DFT results

As2 Au2 Sr1 in P4/nmm, no. 129 by SCAN => density of electronic states g(E) within roughly 0.2 eV on either side of the Fermi level 0.340 states/eV per atom
PbZn3Se2Te2 in Cm, -1.2% biaxial strain in the (010) plane by LAK => calculated minimum vertical band gap 1.935 eV
Cd2 S3 Se2 Zn3 in R3m, no. 160 by MACE-MPA-0+D3(BJ) (machine-learned potential) => V/N 23.0 Å^3/atom
CuAu-I ordered InGaAs2, +1.6% biaxial strain in (001), no Poisson relaxation by DFT-PBEsol (remark: without LO-TO splitting) => highest phonon wavenumber at q = 0 (without LO–TO splitting) 230 cm^-1
CoRhAl in P3m1 by DFT-PBEsol => total magnetic moment per atom 0.35 μ_B/atom
In1 Mn4 O7 Sr1 in Cmc21, no. 36 by PBE+U => ΔHf -2.07 eV/atom
C1 Si2 in P3m1, no. 156, at 6 gigapascals by DFT (LDA) => density of electronic states g(E) within roughly 0.4 eV on either side of the Fermi level 0.149 states/eV per atom
Nb2Ti3W3N8 in P3m1, +2% biaxial strain in the (0001) plane by DFT-r2SCAN => a-axis lattice constant 2.951 angstrom, c-axis lattice parameter 22.33 angstrom, ρ 9.796 g/cc, average distance from each atom to its closest neighbor 2.178 angstrom, shortest W nearest-neighbour distance 2.151 angstrom, maximum distance from W to its first-shell neighbors 2.204 angstrom